{"compound": "Ag2ZnAsSeS3", "space_group": "Cc", "method": "DFT (r2SCAN)", "remark": "doubtful: the cells may differ in a second way, such as a distortion that only some of them made, so their differences needn't come from the stated change", "calculated electronic band gap [eV]": 0.00}
{"compound": "CsCoBr₃", "space_group": "P6₃/mmc, #194", "method": "DFT-PBEsol", "calculated electronic band gap [eV]": 0.00}
{"compound": "C2Cl16Si6", "space_group": "P-1", "system": "at 1.5 GPa", "method": "revPBE0", "calculated electronic band gap [eV]": 6.68}
{"compound": "corundum-type indium(III) oxide", "system": "[0001], [11̄00] shear strain component = +2.25%", "method": "PBEsol+D3", "calculated electronic band gap [eV]": 1.13, "lab value": "unstrained In2O3 (corundum type, R-3c): band gap 3.0 eV (approximate)"}
{"compound": "TiNb₂Si₂", "space_group": "P4/mbm, #127", "system": "(001) in-plane biaxial strain of -1.5%", "method": "DFT (r2SCAN)", "calculated electronic band gap [eV]": 0.00}
{"compound": "AlInBi₄Se₈", "space_group": "P2/m, #10", "method": "DFT-PBEsol", "remark": "doubtful: it relaxed to a cell whose proportions differ from the given one's by over 8%", "calculated electronic band gap [eV]": 0.00}
{"compound": "Sb₄Se₄TeS", "space_group": "C2/m, #12", "method": "rev-vdW-DF2", "calculated electronic band gap [eV]": 0.00}
{"compound": "LiRuSe₃", "space_group": "R3̄, #148", "method": "DFT-PBEsol", "calculated electronic band gap [eV]": 0.00}
{"compound": "ZnCdTe₂", "space_group": "P4̄m2, #115", "system": "-1.5% strain applied along the [110] axis", "method": "r²SCAN-L", "calculated electronic band gap [eV]": 1.19}
{"compound": "CaLaGdCu₆", "space_group": "P6₃/mmc, #194", "method": "hybrid DFT (HSE06)", "calculated electronic band gap [eV]": 0.00}
{"compound": "BeCN2", "space_group": "I-42d", "system": "+1.5% biaxial strain in the (001) plane, other dimensions held", "method": "DFT-PBEsol", "calculated electronic band gap [eV]": 4.32}
{"compound": "Co₂Rh₄Ni₅", "space_group": "P1̄, #2", "method": "DFT-PBEsol", "calculated electronic band gap [eV]": 0.00}
{"compound": "BaEr2MnO5", "space_group": "Immm", "method": "DFT (r2SCAN)", "calculated electronic band gap [eV]": 0.00}
{"compound": "Hf6RuGa2", "space_group": "P-62m", "system": "at 8 GPa", "method": "vdW-DF2", "calculated electronic band gap [eV]": 0.00}
{"compound": "ZrSeTe", "space_group": "Immm, #71", "system": "pressurized to 4.5 GPa", "method": "HSE06+D3(BJ)", "calculated electronic band gap [eV]": 0.00}
{"compound": "YAg₃Sb₂", "space_group": "P3̄m1, #164", "method": "mTASK", "calculated electronic band gap [eV]": 0.26}
{"compound": "GaAl₃Sb₄", "space_group": "P4̄3m, #215", "method": "GW (G₀W₀@PBE)", "calculated electronic band gap [eV]": 1.04}
{"compound": "Zn₅HgSe₃Te₃", "space_group": "P3m1, #156", "system": "pressurized to 0.5 GPa", "method": "DFT (LDA)", "calculated electronic band gap [eV]": 0.20}
{"compound": "TiSn₂S₂Se₄", "space_group": "P3m1, #156", "system": "pressurized to 3 GPa", "method": "HSEsol", "calculated electronic band gap [eV]": 0.44}
{"compound": "Hg₂Cd₂STe₃", "space_group": "Pmmm, #47", "method": "MS2", "calculated electronic band gap [eV]": 0.00}
{"compound": "AlAs₂GaN₄", "space_group": "I4̄, #82", "system": "same cell size and shape as AlIn₂GaN₄", "method": "hybrid DFT (HSE06)", "calculated electronic band gap [eV]": 0.00}
{"compound": "ScFeC₂", "space_group": "Amm2, #38", "method": "HISS", "calculated electronic band gap [eV]": 0.00}
{"compound": "Ag₂MgSnS₄", "space_group": "I4̄2m, #121", "method": "DFT (r2SCAN)", "calculated electronic band gap [eV]": 0.97}
{"compound": "K₂NiH₄", "space_group": "I4/mmm, #139", "system": "[001], [100] shear strain component = +0.75%", "method": "DFT (r2SCAN)", "calculated electronic band gap [eV]": 1.69}
{"compound": "Mg₈SeTe₇", "space_group": "Pmm2, #25", "system": "+1.5% strain applied along the [010] axis", "method": "hybrid DFT (HSE06)", "calculated electronic band gap [eV]": 3.01}
{"compound": "BaWAs₃", "space_group": "C2/m, #12", "method": "DFT-PBEsol", "calculated electronic band gap [eV]": 0.00}
{"compound": "Magnéli phase Ti₉O₁₇", "system": "(010) in-plane biaxial strain of +2%", "method": "HISS", "calculated electronic band gap [eV]": 0.00}
{"compound": "C6H8B2O4", "space_group": "P-1", "system": "+1.2% biaxial strain in the (010) plane", "method": "N12-SX", "calculated electronic band gap [eV]": 4.34}
{"compound": "Mn2In3", "space_group": "P4/m", "system": "on the lattice of Ti2In3", "method": "DFT (r2SCAN)", "calculated electronic band gap [eV]": 0.00}
{"compound": "Mg₅Hf₃", "space_group": "I4/mmm, #139", "method": "hybrid DFT (HSE06)", "calculated electronic band gap [eV]": 0.00}
{"compound": "UCuSn", "space_group": "P6₃/mmc, #194", "method": "LDA (VWN)", "calculated electronic band gap [eV]": 0.00, "lab value": "band gap 0 eV (CaIn2 type, a metal, no gap)"}
{"compound": "AlBrF", "space_group": "P1̄, #2", "method": "B3LYP", "calculated electronic band gap [eV]": 4.55}